optB88-vdW//rev-vdW-DF2 run on the reaction Al(CH3)F2* → Al(CH3)F* + F* on Al-terminated RuAl(100) (remark: the same calculation in rev-vdW-DF2 missed its lab check) finished: reaction barrier measured from the adsorbed reactant = 1.03 eV, TS energy vs. gas-phase reactant = -1.45 eV
HSE run on HfO2 (space group Pca21), interstitial Au, with the pure elements as reservoirs (remark: a lower state may be missing; not checked against measurements) finished: formation energy with the Fermi level at midgap = 7.66 eV, most stable charge state with the Fermi level at midgap = 1 e, formation energy at the VBM for charge state +4 = 1.11 eV, formation energy at the VBM for charge state +3 = 1.27 eV, formation energy at the VBM for charge state +1 = 4.62 eV, formation energy at the VBM for charge state -1 = 11.62 eV
r²SCAN run on one H atom captured by and sitting in an O vacancy of amorphous InGaZnO4, charge state +1, H bonded to Ga (1.69 Å) and In (2.23 Å), closest O 2.52 Å away from H (remark: a learned potential made the glass; this method's wavenumbers just missed their lab check) finished: highest-frequency H vibrational mode (harmonic) = 1406 cm⁻¹, Bader charge of H = -0.49 e
ωB97X-D3(BJ) run on gaseous AuCl2⁻, singlet, anion of: gold dichloride finished: stockholder (Hirshfeld) charge on Au = -0.01 e, Hirshfeld partial charge on each chlorine atom = -0.50 e